{"formula": "polar orthorhombic (Pca21) Hf0.5Zr0.5O2 with Ce on 6.25% of the cation sites", "case": "clamped to the polar phase's (111) plane at -1% biaxial strain, in its own lowest orientation, one quasi-random Hf15Zr15Ce2O64 cell", "xc": "r²SCAN+rVV10", "effective coordination of Ce atoms": 6.7, "average first-shell bond length of Ce [Å]": 2.258, "effective coordination of Hf atoms": 6.8, "average first-shell bond length of Hf [Å]": 2.129, "effective coordination of Zr atoms": 6.8, "average first-shell bond length of Zr [Å]": 2.141}
{"formula": "Pca2₁ ZrO₂ with 6.25% Ce on the cation sites", "case": "(111) film, εxx = εyy = +3%, single SQS cell (Zr₃₀Ce₂O₆₄)", "xc": "r²SCAN+rVV10", "effective coordination of Ce atoms": 6.6, "average first-shell bond length of Ce [Å]": 2.278, "effective coordination of Zr atoms": 6.4, "average first-shell bond length of Zr [Å]": 2.153, "effective coordination of O atoms": 3.2, "average first-shell bond length of O [Å]": 2.161}